First-principles data

With DFT (PBEsol), we obtain for ordered Cu4Sn0.5Ge0.5 (P422) (remark: doubtful: the cell and its end members may not have kept one structure) a ΔH_mix relative to Cu4Ge (P4/nbm) and Cu4Sn (P4/nbm) of 16.93 meV per atom.